At the r2SCAN+rVV10 level, one NH3 molecule in amorphous SiO2 of ordinary density, built by bond switching (at one cell's lowest site, centred 2.28 Å from the nearest atom of the undisturbed glass, closest contact N to Si 2.01 Å, at rest) (remark: the glass is a bond-switching model) shows a harmonic wavenumber of the guest with the glass held still (7th highest mode) of 770 cm-1, a harmonic wavenumber of the guest with the glass held still (8th highest mode) of 760 cm-1, a harmonic wavenumber of the guest with the glass held still (9th highest mode) of 380 cm-1, a harmonic wavenumber of the guest with the glass held still (10th highest mode) of 250 cm-1, a harmonic wavenumber of the guest with the glass held still (11th highest mode) of 230 cm-1 and a harmonic wavenumber of the guest with the glass held still (12th highest mode) of 200 cm-1.
At the r2SCAN+rVV10 level, one Kr atom in organosilicate glass (SiCOH) with two methyl groups to three Si (modelled as Si27C18O45H54) (at one cell's lowest site, centred 3.12 Å from the nearest atom of the undisturbed glass, closest contact Kr to H 3.15 Å, at rest) (remark: the glass is a bond-switching model) shows a harmonic wavenumber of the guest with the glass held still (highest mode) of 30 cm-1, a harmonic wavenumber of the guest with the glass held still (2nd highest mode) of 30 cm-1 and a harmonic wavenumber of the guest with the glass held still (3rd highest mode) of 20 cm-1.